Relaxed structures from a DFT study of these cases:
- an O vacancy with added H near the interface of HfO2 on GaN(0001)
- an O vacancy near the interface of HfO2 on GaN(0001)

They can include metastable forms and reference structures, such as a clean host or a free molecule. Learned potentials proposed many of the starting structures, and made any amorphous part.

A periodic cell (Ga75H5Hf36N75O72, charge +3), relaxed in r2SCAN:
263
Lattice="11.4785 0 0 -0.4415 11.47 0 0.3635 -0.1144 23.3649" pbc="T T T"
N 10.294 7.934 0.046
N 1.014 10.351 0.045
N 6.75 0.503 0.081
N 5.813 3.527 0.095
N 2.584 4.145 0.074
N 11.054 4.819 0.129
N 0.654 1.858 0.186
N 9.004 2.716 0.176
N 4.885 6.531 0.235
N 7.02 8.728 0.193
N 4.164 9.45 0.183
N 9.382 11.057 0.242
N 8.043 5.726 0.29
N 1.858 7.114 0.256
N 3.702 1.12 0.373
Ga 8.858 9.179 0.638
Ga 4.415 4.703 0.737
Ga 0.565 8.519 0.707
Ga 2.825 10.724 0.747
Ga 8.515 0.951 0.801
Ga 7.571 3.896 0.833
Ga 9.871 6.181 0.815
Ga 5.853 10.16 0.833
Ga 0.16 0.118 0.874
Ga 5.439 1.761 0.853
Ga 10.765 3.071 0.905
Ga 1.274 5.357 0.907
Ga 2.322 2.359 0.971
Ga 6.675 6.965 0.977
Ga 3.561 7.754 0.971
N 4.451 4.691 2.742
N 0.516 8.52 2.701
N 8.901 9.26 2.667
N 2.736 10.79 2.74
N 0.089 0.088 2.8
N 8.483 0.874 2.755
N 5.4 1.658 2.793
N 7.586 3.928 2.79
N 1.365 5.426 2.837
N 9.796 6.208 2.776
N 5.829 10.09 2.788
N 2.296 2.386 2.879
N 10.69 3.129 2.851
N 6.686 6.974 2.873
N 3.583 7.755 2.878
Ga 6.722 0.384 3.421
Ga 3.637 1.089 3.413
Ga 8.907 2.644 3.43
Ga 5.802 3.448 3.409
Ga 8.036 5.705 3.441
Ga 4.901 6.456 3.436
Ga 1.795 7.236 3.417
Ga 10.224 8.017 3.357
Ga 7.152 8.796 3.392
Ga 4.064 9.552 3.422
Ga 0.98 10.273 3.397
Ga 9.34 11.027 3.372
Ga 0.52 1.86 3.477
Ga 2.719 4.183 3.453
Ga 11.085 4.924 3.463
N 10.204 8.009 5.334
N 9.327 11.045 5.347
N 6.698 0.358 5.371
N 3.605 1.098 5.371
N 0.494 1.868 5.427
N 8.89 2.641 5.401
N 5.801 3.421 5.368
N 2.701 4.172 5.403
N 11.078 4.931 5.42
N 8.006 5.712 5.394
N 4.903 6.471 5.383
N 1.799 7.229 5.376
N 7.129 8.78 5.356
N 4.041 9.532 5.377
N 0.946 10.279 5.367
Ga 11.526 0.068 5.998
Ga 8.456 0.846 6.004
Ga 5.371 1.623 5.98
Ga 2.278 2.369 5.988
Ga 10.647 3.148 6.036
Ga 7.565 3.927 6
Ga 4.475 4.691 5.989
Ga 1.372 5.45 6.008
Ga 9.767 6.241 6.002
Ga 6.67 7.004 5.986
Ga 3.57 7.749 5.986
Ga 0.477 8.499 6.001
Ga 8.885 9.271 6.007
Ga 5.804 10.044 5.998
Ga 2.711 10.787 6.002
N 5.363 1.611 7.936
N 4.461 4.685 7.931
N 11.508 0.073 7.973
N 8.435 0.844 7.978
N 2.261 2.354 7.955
N 7.556 3.933 7.975
N 1.359 5.433 7.978
N 9.752 6.243 7.966
N 6.645 7.016 7.95
N 3.546 7.74 7.951
N 0.457 8.482 7.966
N 8.867 9.277 7.978
N 5.78 10.044 7.958
N 2.692 10.779 7.965
N 10.635 3.148 8.057
Ga 5.768 3.401 8.528
Ga 2.707 4.149 8.517
Ga 6.668 0.337 8.604
Ga 3.61 1.089 8.55
Ga 0.51 1.835 8.557
Ga 8.829 2.617 8.571
Ga 11.06 4.986 8.578
Ga 7.975 5.757 8.551
Ga 4.878 6.475 8.553
Ga 1.791 7.225 8.59
Ga 7.099 8.794 8.624
Ga 4.03 9.506 8.585
Ga 0.917 10.258 8.561
Ga 9.304 11.041 8.639
Ga 10.171 8.015 8.651
N 3.625 1.079 10.516
N 5.765 3.404 10.47
N 2.722 4.101 10.461
N 7.944 5.799 10.495
N 4.833 6.463 10.507
N 0.9 10.24 10.509
N 6.669 0.352 10.575
N 0.496 1.849 10.626
N 8.82 2.628 10.647
N 11.031 4.966 10.617
N 1.748 7.171 10.577
N 10.146 8.014 10.627
N 7.068 8.834 10.59
N 4.014 9.491 10.554
N 9.298 11.06 10.608
Ga 10.617 3.15 10.812
Ga 7.498 4.023 10.986
Ga 2.318 2.341 11.07
Ga 4.46 4.676 11.084
Ga 1.399 5.329 11.071
Ga 6.585 7.058 11.113
Ga 2.667 10.758 11.052
Ga 11.515 0.006 11.192
Ga 5.377 1.648 11.151
Ga 3.515 7.722 11.167
Ga 0.441 8.488 11.178
Ga 8.408 0.795 11.264
Ga 9.655 6.259 11.289
Ga 5.731 10.08 11.268
Ga 8.823 9.282 11.356
O 7.275 4.269 12.812
O 1.746 4.996 12.905
O 6.148 7.183 12.921
H 8.735 9.414 12.909
O 2.534 10.883 12.876
O 0.218 -0.023 13.032
O 5.508 1.712 13.05
O 2.494 2.243 13.006
O 4.505 4.566 12.972
O 3.247 7.815 13.032
O 9.389 6.267 13.1
O 0.6 8.429 13.084
O 8.235 0.811 13.21
O 5.479 10.319 13.168
Hf 1.452 6.744 13.891
Hf 7.443 2.65 13.959
Hf 4.15 0.567 14.072
Hf 0.906 1.445 14.111
Hf 6.124 5.515 14.055
Hf 3.119 3.855 14.193
Hf 4.846 8.464 14.215
Hf 1.479 9.773 14.433
H 9.869 1.069 14.486
O 9.044 3.687 14.796
Hf 7.02 11 14.75
O 11.422 5.796 14.941
O 4.674 6.53 14.887
O 6.759 8.951 14.871
Hf 9.38 5.88 14.99
O 3.485 10.078 15.002
O 2.157 0.395 15.1
O 10.518 1.377 15.148
O 6.151 3.616 15.149
O 1.387 3.057 15.286
O 2.501 5.465 15.307
O 1.861 7.943 15.443
O 5.607 0.351 15.528
O 3.915 2.329 15.498
O 7.377 6.205 15.523
O 7.752 1.492 15.7
O 0.033 9.824 15.816
O 8.673 10.437 15.765
O 9.617 7.664 16.189
O 4.526 8.408 16.357
Hf 0.844 4.697 16.453
Hf 3.579 6.727 16.646
Hf 7.787 8.556 16.557
Hf 9.144 2.811 16.721
Hf 10.306 11.251 16.701
Hf 5.785 2.129 16.782
O 9.129 4.963 17.005
Hf 4.361 10.374 16.95
O 4.914 5.269 17.136
O 6.42 10.136 17.06
Hf 2.481 2.002 17.213
O 0.721 1.052 17.319
Hf 11.397 8.245 17.349
O 11.077 3.488 17.425
O 7.328 3.196 17.537
O 2.431 4.175 17.532
Hf 6.986 5.285 17.59
O 0.298 6.202 17.648
O 3.477 0.3 17.731
O 9.722 1.162 17.892
O 6.97 7.324 17.941
O 1.74 8.653 18.007
O 5.952 0.634 18.242
O 10.632 9.966 18.205
O 4.346 2.638 18.262
O 8.233 9.39 18.65
O 3.416 6.64 18.704
Hf 10.189 5.343 18.789
O 4.489 9.575 18.796
Hf 3.891 4.656 18.986
Hf 11.337 2.02 19.098
O 10.205 7.465 19.114
O 1.856 2.291 19.215
O 5.933 4.653 19.247
O 8.249 5.581 19.231
Hf 6.448 10.39 19.155
O 9.956 3.488 19.59
Hf 2.885 8.56 19.595
Hf 4.331 0.92 19.709
Hf 7.945 7.509 19.807
Hf 9.652 10.248 19.965
O 11.348 0.382 20.323
O 2.561 10.472 20.316
O 8.378 -0.01 20.373
O 6.455 8.798 20.438
O 2.021 4.706 20.525
O 5.322 11.332 20.706
O 5.537 2.328 20.756
O 1.452 7.391 20.795
O 11.41 9.554 20.924
O 10.259 5.675 21
O 4.348 4.885 21.103
O 9.11 8.623 21.105
O 11.522 2.725 21.217
Hf 6.284 4.349 21.175
O 4.001 7.688 21.155
O 2.905 1.333 21.281
O 7.985 3.138 21.267
O 6.917 6.405 21.326
Hf 10.948 7.599 21.27
Hf 7.115 1.189 21.45
Hf 1.109 11.101 21.422
Hf 1.925 3.042 21.617
Hf 9.92 3.776 21.672
Hf 2.829 6.18 21.727
Hf 5.757 8.011 22.126
H 9.763 11.062 22.594
H 3.992 1.099 22.724
H 8.259 5.841 22.666

A periodic cell (Ga75H5Hf36N75O72, charge +3), relaxed in r2SCAN:
263
Lattice="11.4785 0 0 -0.4415 11.47 0 0.3635 -0.1144 23.3649" pbc="T T T"
N 6.738 0.475 0.087
N 5.782 3.491 0.099
N 2.575 4.101 0.091
N 10.282 7.911 0.062
N 1.012 10.318 0.072
N 0.634 1.79 0.191
N 8.973 2.671 0.157
N 10.999 4.78 0.163
N 4.861 6.476 0.185
N 1.832 7.086 0.241
N 7.007 8.693 0.19
N 4.15 9.41 0.167
N 8.019 5.696 0.284
N 9.366 11.019 0.262
N 3.684 1.078 0.369
Ga 8.842 9.146 0.643
Ga 0.551 8.496 0.718
Ga 8.501 0.911 0.81
Ga 7.552 3.862 0.82
Ga 4.38 4.662 0.754
Ga 9.843 6.159 0.824
Ga 5.838 10.127 0.82
Ga 2.817 10.685 0.756
Ga 0.145 0.069 0.894
Ga 5.416 1.72 0.852
Ga 10.746 3.012 0.891
Ga 1.244 5.317 0.879
Ga 3.549 7.712 0.946
Ga 2.293 2.317 0.952
Ga 6.647 6.929 0.959
N 4.431 4.663 2.746
N 0.501 8.488 2.708
N 8.88 9.229 2.673
N 2.722 10.758 2.745
N 0.07 0.05 2.819
N 8.464 0.842 2.762
N 5.379 1.629 2.792
N 10.669 3.092 2.845
N 7.565 3.899 2.781
N 1.344 5.397 2.819
N 9.771 6.184 2.783
N 5.809 10.058 2.778
N 2.276 2.354 2.871
N 6.659 6.943 2.858
N 3.565 7.721 2.857
Ga 6.699 0.352 3.414
Ga 3.616 1.062 3.407
Ga 8.887 2.617 3.422
Ga 5.784 3.418 3.403
Ga 2.693 4.152 3.44
Ga 11.065 4.893 3.445
Ga 8.011 5.677 3.432
Ga 4.88 6.428 3.433
Ga 1.779 7.201 3.407
Ga 10.206 7.989 3.357
Ga 7.13 8.764 3.381
Ga 4.047 9.517 3.414
Ga 0.967 10.241 3.401
Ga 9.32 10.995 3.377
Ga 0.501 1.829 3.47
N 10.189 7.985 5.335
N 7.108 8.753 5.348
N 6.673 0.332 5.365
N 3.584 1.074 5.366
N 0.474 1.845 5.426
N 8.869 2.621 5.394
N 5.78 3.398 5.362
N 2.681 4.15 5.393
N 11.06 4.909 5.41
N 7.985 5.689 5.387
N 4.883 6.45 5.38
N 1.784 7.205 5.37
N 4.022 9.504 5.371
N 0.929 10.254 5.371
N 9.307 11.021 5.352
Ga 11.509 0.044 5.99
Ga 8.431 0.825 5.987
Ga 5.348 1.601 5.971
Ga 2.26 2.349 5.976
Ga 10.627 3.128 6.021
Ga 7.542 3.906 5.991
Ga 4.453 4.668 5.981
Ga 1.353 5.428 6
Ga 9.749 6.217 5.99
Ga 6.65 6.98 5.98
Ga 3.551 7.726 5.986
Ga 0.462 8.474 5.997
Ga 8.865 9.242 5.996
Ga 5.784 10.017 5.99
Ga 2.695 10.764 5.995
N 5.335 1.596 7.926
N 2.243 2.343 7.944
N 4.443 4.671 7.925
N 6.628 6.996 7.945
N 11.49 0.056 7.974
N 8.407 0.83 7.958
N 10.615 3.134 8.047
N 7.535 3.918 7.966
N 1.343 5.421 7.975
N 9.736 6.227 7.957
N 3.53 7.726 7.954
N 0.444 8.465 7.967
N 8.849 9.251 7.967
N 5.76 10.021 7.952
N 2.674 10.762 7.958
Ga 3.584 1.073 8.545
Ga 0.493 1.828 8.528
Ga 5.747 3.384 8.519
Ga 2.691 4.134 8.513
Ga 7.961 5.739 8.544
Ga 6.638 0.32 8.585
Ga 8.807 2.601 8.551
Ga 11.044 4.973 8.565
Ga 4.863 6.459 8.551
Ga 1.777 7.211 8.594
Ga 10.159 7.996 8.644
Ga 7.08 8.772 8.613
Ga 4.009 9.495 8.588
Ga 0.907 10.239 8.552
Ga 9.27 11.024 8.597
N 6.633 0.338 10.548
N 3.585 1.068 10.503
N 5.744 3.387 10.46
N 2.706 4.093 10.457
N 7.939 5.78 10.488
N 4.827 6.456 10.508
N 0.881 10.237 10.516
N 0.475 1.846 10.615
N 8.801 2.614 10.622
N 11.019 4.955 10.606
N 1.739 7.17 10.589
N 10.142 8.002 10.624
N 7.06 8.816 10.582
N 3.991 9.493 10.56
N 9.257 11.051 10.566
Ga 10.59 3.144 10.788
Ga 7.477 4.003 10.972
Ga 11.477 0.02 11.055
Ga 5.337 1.629 11.142
Ga 2.298 2.336 11.082
Ga 4.449 4.665 11.077
Ga 1.384 5.324 11.059
Ga 6.584 7.036 11.114
Ga 2.65 10.759 11.086
Ga 8.361 0.791 11.226
Ga 3.515 7.719 11.17
Ga 0.432 8.483 11.197
Ga 9.646 6.243 11.288
Ga 8.81 9.268 11.316
Ga 5.723 10.067 11.258
O 7.303 4.233 12.798
O 1.744 5.016 12.89
O 6.207 7.153 12.931
H 8.809 9.472 12.88
O 2.425 10.937 12.904
O 11.415 -0.007 13
O 5.389 1.66 13.009
O 2.398 2.266 13.005
O 4.513 4.565 12.966
O 3.294 7.83 13.037
O 9.421 6.277 13.1
O 0.628 8.469 13.109
O 5.547 10.237 13.143
O 8.188 0.795 13.158
H 10.137 11.052 13.277
Hf 1.509 6.77 13.876
Hf 7.609 2.65 13.979
Hf 4.079 0.641 14.118
Hf 6.151 5.46 14.06
Hf 0.745 1.559 14.21
Hf 3.095 3.858 14.151
Hf 4.948 8.468 14.193
Hf 1.531 9.77 14.501
O 9.146 3.697 14.773
Hf 7.085 11.024 14.769
O 11.477 5.841 14.942
O 4.74 6.542 14.88
O 6.848 8.958 14.899
Hf 9.43 5.915 15.001
O 3.494 10.157 15.023
O 1.999 0.423 15.096
O 6.196 3.543 15.098
O 1.387 3.107 15.288
O 2.549 5.486 15.273
O 10.632 1.463 15.355
O 1.953 7.947 15.446
O 5.645 0.394 15.498
O 3.879 2.326 15.484
O 7.427 6.095 15.516
O 7.823 1.488 15.711
O 0.048 9.816 15.839
O 8.752 10.481 15.786
O 9.655 7.677 16.203
O 4.578 8.462 16.328
Hf 0.888 4.765 16.466
Hf 3.633 6.778 16.603
Hf 7.875 8.642 16.604
Hf 9.293 2.792 16.711
Hf 10.402 11.356 16.714
Hf 5.881 2.144 16.76
Hf 4.419 10.427 16.947
O 9.264 4.963 16.997
O 5.026 5.308 17.107
O 6.475 10.194 17.053
Hf 2.536 2.064 17.265
Hf -0.053 8.294 17.393
O 0.849 1.05 17.541
O 7.422 3.22 17.492
O 11.197 3.515 17.487
O 2.522 4.223 17.464
Hf 7.101 5.301 17.582
O 0.366 6.249 17.672
O 3.526 0.343 17.75
O 7.037 7.355 17.921
O 9.8 1.195 17.963
O 1.788 8.716 17.983
O 6.016 0.668 18.246
O 4.415 2.659 18.226
O 10.672 10.009 18.234
O 3.43 6.648 18.643
O 8.275 9.428 18.669
Hf 10.272 5.375 18.826
O 4.543 9.636 18.795
Hf 4.024 4.672 18.852
O 10.275 7.503 19.136
Hf 11.411 2.087 19.182
O 8.334 5.636 19.193
Hf 6.503 10.433 19.167
O 1.93 2.553 19.309
O 6.018 4.691 19.269
O 9.993 3.53 19.631
Hf 2.929 8.598 19.573
Hf 4.386 0.906 19.736
Hf 7.982 7.535 19.816
Hf 9.709 10.309 19.984
O 2.601 10.48 20.343
O 8.428 0.042 20.396
O 11.431 0.421 20.35
O 6.494 8.828 20.443
O 5.385 11.351 20.729
O 5.586 2.328 20.753
O 1.616 4.928 20.786
O 1.5 7.564 20.802
O 4.133 4.664 20.967
O 10.22 5.736 21.039
O 11.399 9.617 21.005
O 4.067 7.635 21.059
O 9.136 8.654 21.104
Hf 6.209 4.328 21.22
O 2.955 1.347 21.251
O 11.554 2.741 21.276
O 7.961 3.239 21.289
O 6.897 6.396 21.292
Hf 10.971 7.642 21.283
Hf 7.17 1.228 21.479
Hf 1.986 3.138 21.543
Hf 1.157 11.139 21.469
Hf 9.948 3.822 21.701
Hf 2.787 6.225 21.697
Hf 5.764 7.996 22.092
H 9.765 11.016 22.615
H 3.977 1.063 22.719
H 8.249 5.807 22.657

A periodic cell (Ga75H5Hf36N75O72, charge +2, net moment 1 μB), relaxed in r2SCAN:
263
Lattice="11.4785 0 0 -0.4415 11.47 0 0.3635 -0.1144 23.3649" pbc="T T T"
N 6.739 0.464 0.078
N 5.789 3.474 0.098
N 2.564 4.083 0.092
N 10.273 7.903 0.053
N 1.006 10.3 0.063
N 0.622 1.741 0.183
N 8.989 2.656 0.151
N 11.017 4.768 0.155
N 4.863 6.466 0.191
N 1.836 7.075 0.243
N 7.004 8.681 0.203
N 4.154 9.402 0.18
N 8.025 5.68 0.281
N 9.36 10.996 0.263
N 3.686 1.061 0.363
Ga 4.384 4.646 0.744
Ga 0.546 8.48 0.712
Ga 8.838 9.132 0.653
Ga 8.503 0.897 0.8
Ga 7.562 3.842 0.816
Ga 9.851 6.148 0.816
Ga 5.84 10.124 0.831
Ga 2.812 10.67 0.753
Ga 0.135 0.035 0.905
Ga 5.42 1.704 0.853
Ga 2.28 2.288 0.936
Ga 10.761 2.989 0.883
Ga 1.252 5.306 0.885
Ga 6.649 6.91 0.964
Ga 3.556 7.701 0.954
N 4.438 4.642 2.74
N 0.505 8.468 2.706
N 8.885 9.209 2.68
N 2.726 10.741 2.742
N 0.071 0.025 2.823
N 8.471 0.824 2.754
N 5.387 1.61 2.793
N 10.678 3.073 2.833
N 7.575 3.879 2.776
N 1.354 5.378 2.818
N 9.779 6.164 2.776
N 5.817 10.044 2.785
N 2.281 2.334 2.856
N 6.668 6.922 2.862
N 3.572 7.703 2.863
Ga 6.712 0.339 3.423
Ga 3.621 1.046 3.407
Ga 8.898 2.595 3.424
Ga 5.795 3.401 3.405
Ga 2.701 4.129 3.44
Ga 11.073 4.871 3.443
Ga 8.022 5.654 3.436
Ga 4.887 6.405 3.435
Ga 1.785 7.181 3.411
Ga 10.211 7.967 3.364
Ga 7.136 8.743 3.389
Ga 4.053 9.502 3.416
Ga 0.972 10.221 3.405
Ga 9.322 10.978 3.385
Ga 0.509 1.808 3.468
N 10.197 7.96 5.341
N 6.694 0.315 5.372
N 3.597 1.058 5.364
N 0.487 1.823 5.41
N 8.882 2.595 5.387
N 5.797 3.38 5.364
N 2.692 4.128 5.392
N 11.072 4.883 5.398
N 7.999 5.662 5.391
N 4.895 6.424 5.379
N 1.794 7.179 5.37
N 7.119 8.731 5.353
N 4.035 9.485 5.37
N 0.941 10.236 5.369
N 9.316 11.003 5.353
Ga 11.519 0.032 5.998
Ga 8.451 0.81 6.019
Ga 5.364 1.583 5.975
Ga 2.262 2.327 5.988
Ga 10.641 3.101 6.032
Ga 7.564 3.874 6.009
Ga 4.464 4.642 5.989
Ga 1.357 5.399 6.01
Ga 9.767 6.182 6
Ga 6.663 6.954 5.982
Ga 3.563 7.703 5.982
Ga 0.476 8.456 5.993
Ga 8.877 9.23 6.003
Ga 5.797 10.001 5.995
Ga 2.708 10.747 5.997
N 5.361 1.576 7.924
N 2.246 2.321 7.943
N 4.458 4.643 7.932
N 6.641 6.97 7.945
N 3.545 7.7 7.944
N 11.503 0.043 7.964
N 8.44 0.812 7.991
N 10.636 3.101 8.01
N 7.566 3.88 7.981
N 1.342 5.387 7.982
N 9.758 6.18 7.967
N 0.465 8.45 7.953
N 8.865 9.24 7.972
N 5.777 10.005 7.951
N 2.696 10.746 7.955
Ga 3.601 1.067 8.537
Ga 5.774 3.358 8.532
Ga 2.697 4.106 8.523
Ga 7.972 5.706 8.537
Ga 0.916 10.239 8.544
Ga 6.666 0.304 8.6
Ga 0.487 1.814 8.595
Ga 8.875 2.584 8.627
Ga 11.048 4.89 8.617
Ga 4.872 6.434 8.554
Ga 1.789 7.18 8.576
Ga 10.177 7.967 8.601
Ga 7.095 8.752 8.607
Ga 4.026 9.47 8.581
Ga 9.312 11.009 8.643
N 3.625 1.07 10.483
N 5.769 3.369 10.474
N 2.711 4.076 10.466
N 7.945 5.756 10.491
N 4.831 6.434 10.513
N 0.912 10.224 10.486
N 6.662 0.313 10.562
N 0.505 1.797 10.591
N 11.018 4.886 10.65
N 1.755 7.145 10.559
N 10.158 7.973 10.569
N 7.074 8.791 10.569
N 4.015 9.458 10.553
N 9.314 11.025 10.634
N 8.852 2.592 10.653
Ga 7.515 3.961 10.977
Ga 2.683 10.757 11.026
Ga 2.302 2.304 11.081
Ga 4.455 4.635 11.074
Ga 1.382 5.308 11.064
Ga 6.585 7.019 11.111
Ga 0.451 8.475 11.108
Ga 11.548 -0.01 11.222
Ga 5.364 1.606 11.165
Ga 9.684 6.208 11.167
Ga 3.51 7.695 11.174
Ga 8.397 0.776 11.251
Ga 10.649 3.063 11.276
Ga 8.835 9.246 11.28
Ga 5.742 10.042 11.258
O 7.362 4.26 12.806
O 2.565 10.966 12.831
O 1.732 5.094 12.902
O 6.19 7.141 12.928
H 8.819 9.186 12.86
O 5.429 1.655 13.032
O 2.426 2.313 13.003
O 4.506 4.55 12.966
O 0.563 8.501 12.997
O 9.334 6.539 13.083
H 9.153 7.504 13.096
O 3.239 7.808 13.063
O 5.579 10.175 13.146
O -0.127 11.383 13.087
O 8.154 0.763 13.18
Hf 1.427 6.877 13.882
Hf 7.601 2.635 13.969
Hf 6.125 5.425 14.042
Hf 4.007 0.703 14.127
Hf 0.586 1.633 14.089
Hf 3.011 3.926 14.129
Hf 4.894 8.45 14.193
Hf 1.329 10.002 14.306
O 9.088 3.747 14.827
Hf 7.004 11.024 14.758
O 11.376 5.793 14.856
O 4.738 6.514 14.887
O 6.792 8.938 14.937
O 1.991 0.586 15.038
O 3.331 10.196 15.012
O 6.197 3.541 15.075
Hf 9.366 5.895 15.148
O 1.367 3.159 15.28
O 2.472 5.615 15.281
O 10.551 1.542 15.364
O 5.573 0.382 15.506
O 3.887 2.423 15.496
O 7.37 6.074 15.529
O 1.511 8.09 15.457
O 7.768 1.502 15.719
O -0.065 10.002 15.74
O 8.651 10.509 15.83
O 9.609 7.696 16.153
O 4.407 8.44 16.285
Hf 0.835 4.807 16.437
Hf 3.68 6.643 16.644
Hf 7.842 8.69 16.626
Hf 10.752 -0.042 16.687
Hf 5.823 2.171 16.737
Hf 9.246 2.817 16.736
Hf 4.296 10.404 16.909
O 9.223 5.018 17.034
O 4.992 5.235 17.125
Hf 0.062 8.403 17.148
O 6.356 10.158 17.062
Hf 2.496 2.093 17.178
O 0.8 1.096 17.509
O 7.372 3.251 17.503
O 11.158 3.569 17.492
O 2.477 4.306 17.451
Hf 7.033 5.303 17.64
O 0.278 6.335 17.598
O 3.489 0.384 17.711
O 7.021 7.358 17.932
O 9.759 1.247 17.995
O 1.779 8.802 18.007
O 5.989 0.709 18.246
O 4.378 2.702 18.218
O 10.645 10.001 18.15
O 3.436 6.661 18.686
O 8.227 9.463 18.652
O 4.478 9.653 18.788
Hf 10.256 5.428 18.857
Hf 3.865 4.65 18.98
Hf 6.436 10.45 19.149
Hf 11.43 2.125 19.164
O 8.298 5.617 19.249
O 10.168 7.493 19.209
O 1.983 2.531 19.254
O 5.908 4.774 19.305
O 10 3.548 19.644
Hf 2.898 8.63 19.592
Hf 4.363 0.963 19.683
Hf 7.973 7.56 19.811
Hf 9.703 10.332 19.92
O 11.396 0.468 20.343
O 8.396 0.052 20.368
O 6.46 8.843 20.44
O 2.564 10.508 20.361
O 1.867 4.905 20.5
O 5.779 -0.092 20.713
O 5.597 2.358 20.712
O 1.466 7.535 20.817
O 11.399 9.652 20.957
O 4.174 4.633 21.101
O 10.304 5.718 21.064
O 4.048 7.66 21.095
O 9.104 8.735 21.109
O 11.644 2.825 21.248
Hf 6.244 4.342 21.217
O 2.958 1.377 21.256
O 7.977 3.23 21.292
O 6.918 6.425 21.317
Hf 10.93 7.687 21.255
Hf 7.153 1.225 21.457
Hf 2.079 3.177 21.505
Hf 1.125 11.181 21.48
Hf 9.976 3.814 21.702
Hf 2.799 6.256 21.694
Hf 5.781 8.006 22.103
H 9.755 10.964 22.613
H 3.992 1.041 22.712
H 8.251 5.8 22.657
